* near-interface Si vacancy bearing 2 H atoms in the Si2N2O/Si(001) stack, at a depth of 3.5 Å in the Si from interface 1: HSE06 (remark: one site in one model; an unsure charge correction; a broken-symmetry spin state; this method missed its lab check) +2/+1 trap level above the silicon valence band edge 0.12 eV